When NiTiO3 (ilmenite, R-3) is measured, the ordered moment is 2.25 μB (for Ni). Calculations on LiNbO3-type nickel titanate with r2SCAN+rVV10 (remark: not the ground state) yield a largest single-site spin moment (m_max) of 1.652 μ_B.

Calculations on EuFCl in P4/nmm with PBEsol+SOC (remark: doubtful) yield a largest single-site spin moment (m_max) of 6.640 μ_B and a largest absolute orbital contribution to an atom's magnetic moment of 0.053 μ_B.

With PBEsol, we obtain for AgCrTiS4 in P2/m a largest single-site spin moment (m_max) of 2.531 μ_B.

Calculations on Rb2AgFeF6 in Fm-3m with revTPSS (remark: not the ground state) yield a largest single-site spin moment (m_max) of 4.130 μ_B.

With GAM, we obtain for Ag2PbMnCl6 in R-3 a largest single-site spin moment (m_max) of 4.550 μ_B.

Calculations on a neutral Cl interstitial in K2NaMnCl6 in I4/m (cell size N_atoms = 30) with r2SCAN yield a largest single-site spin moment (m_max) of 3.734 μ_B.

With HISS, we obtain for americium(II) iodide (001) in P21/c (t_film = 15.2 Å) a largest single-site spin moment (m_max) of 6.750 μ_B.

With BEEF-vdW, we obtain for the (11-20) surface of BaMoF6 in R-3m (3.7 Å film) a largest single-site spin moment (m_max) of 1.702 μ_B.

Calculations on a substitutional Mo impurity at the Ta site in NaBi2TaO6 in R3 (sublattice concentration 1/4) with r2SCAN (remark: doubtful: differences from other cells or methods may come from unequal k-meshes, smearings or other settings) yield a largest single-site spin moment (m_max) of 0.505 μ_B.

Calculations on KFeMo2O8 in P-3 with LDA+U yield a largest single-site spin moment (m_max) of 4.138 μ_B.

Calculations on MnCdAl4O8 in F-43m with TM yield a largest single-site spin moment (m_max) of 4.404 μ_B.

Calculations on clinopyroxene CaFeGe2O6 (001) (t_film = 10.4 Å) with HSE06 yield a largest single-site spin moment (m_max) of 3.558 μ_B.

With r2SCAN+D3(BJ), we obtain for a neutral I interstitial in Ra2AsI in R-3m (cell size N_atoms = 28) (remark: doubtful: differences from other cells or methods may come from unequal k-meshes, smearings or other settings) a largest single-site spin moment (m_max) of 0.597 μ_B.

With r2SCAN+rVV10, we obtain for a neutral Au-on-As antisite (site 1 of 2) in Sr8AuAs5 in I-4 (28-atom cell) a largest single-site spin moment (m_max) of 0.130 μ_B.

With r2SCAN, we obtain for the (100) surface of K2NiCl4 in I4/mmm (11.8 Å film) a largest single-site spin moment (m_max) of 1.675 μ_B.

With r2SCAN+D4, we obtain for a substitutional S impurity at the Cl site in K4HClBr2 in P2/m (sublattice concentration 1/4) (remark: doubtful: differences from other cells or methods may come from unequal k-meshes, smearings or other settings) a largest single-site spin moment (m_max) of 0.837 μ_B.

Calculations on LaCrSe3 in Pnma with HSE06 yield a largest single-site spin moment (m_max) of 3.091 μ_B.

Calculations on the (110) surface of WVO4 in I41md (4.7 Å film) with r2SCAN (remark: doubtful) yield a largest single-site spin moment (m_max) of 1.369 μ_B.

With r2SCAN+rVV10, we obtain for InMnBr3 in Pnma a largest single-site spin moment (m_max) of 4.586 μ_B.

With sX-LDA, we obtain for a neutral N vacancy in C3N in Cmmm (32-atom cell) (remark: doubtful: differences from other cells or methods may come from unequal k-meshes, smearings or other settings) a largest single-site spin moment (m_max) of 2.044 μ_B.

With vdW-DF-cx, we obtain for Cu2FeSiSe4 in Fmm2 a largest single-site spin moment (m_max) of 3.222 μ_B.

With PBEsol+SOC, we obtain for MnZnF4 (010) in P21/c (t_film = 4.8 Å) (remark: not the ground state) a largest single-site spin moment (m_max) of 4.527 μ_B and a largest absolute orbital contribution to an atom's magnetic moment of 0.000 μ_B.

With HSE06, we obtain for a substitutional La impurity at the Ca site in CaV2O5 in Pmmn (sublattice concentration 1/4) (remark: doubtful) a largest single-site spin moment (m_max) of 1.229 μ_B.

Calculations on the (10-10) surface of Mn2AlO6 in P-31m (16.3 Å film) with HSE06 yield a largest single-site spin moment (m_max) of 2.666 μ_B.